{"formula": "zircon (ZrSiO4)", "case": "Y_Zr–P_Si center, charge 0, atom: P with 4 O at 1.53 to 1.55 Å, part of the defect", "xc": "r²SCAN ΔSCF", "remark": "such values missed their lab check, which had only other elements", "core-level P 2p binding-energy shift (relative to P on Si's site at charge +1) [eV]": -0.40, "initial-state part of the P 2p shift (relative to P on Si's site at charge +1) [eV]": -0.43, "final-state (screening) part of the P 2p shift (relative to P on Si's site at charge +1) [eV]": 0.03}
{"formula": "2H-MoS2", "sg": "No. 194", "case": "P_S–F_S center, 2H polytype, at the measured lattice, charge 0, atom: P with 3 Mo at 2.41 to 2.44 Å and 1 S at 3.12 Å, part of the defect", "xc": "HSE06 ΔSCF on r²SCAN geometries", "remark": "such values missed their lab check, which had only other elements", "core-level P 2p binding-energy shift (relative to P on S's site at charge -1) [eV]": 0.46}